Calculated properties

| formula | space group | method | electron effective mass [m_e] |
|---|---|---|---|
| cadmium beryllium telluride (CdBeTe2) | Cm, No. 8 | r2SCAN+rVV10 | 0.32 |
| potassium lanthanum oxide (KLaO2) | P63/mmc, No. 194 | r²SCAN | 1.00 |
| CoSeO4·5H2O | P-1 | r2SCAN+U+rVV10 | 0.77 |
| ordered Ba0.5Ca0.5CrO4 | P-3m1, No. 164 | r²SCAN | 5.00 |
| zinc vanadium oxide (ZnV2O4) | Cm, No. 8 | r2SCAN+U | 21.00 |
| Ta2FePtSn2 | I-42d | r²SCAN | 0.36 |
| C13H12Br2N4OPb | P-1, No. 2 | r2SCAN+rVV10 | 3.20 |
| Ag3IF2 | C2/m | r²SCAN | 0.30 |
| barium gadolinium scandium oxide (BaGd2Sc2O7) | P42/mnm, No. 136 | r²SCAN | 1.10 |
| zinc palladium fluoride (Zn2PdF8) | C2/m, No. 12 | r²SCAN | 3.90 |
| Li4Pt3O8 | R-3m | r²SCAN | 1.20 |
| TaOBr2Cl | C2/m, No. 12 | r2SCAN+rVV10 | 3.10 |